- amorphous Hf57Ta29Zr14 oxide: r2SCAN+rVV10 (remark: a learned potential made the glass; this method failed its lab check; its conductivities tend to be low) Allen–Feldman thermal conductivity κAF at T = 600 K 0.925 W/m-K
- amorphous GaGeSe (atomic ratio Ga:Ge:Se = 15:25:60): r2SCAN+rVV10 (remark: a learned potential made the glass; this method failed its lab check; its conductivities tend to be low) Allen–Feldman thermal conductivity κAF at T = 600 K 0.194 W/m-K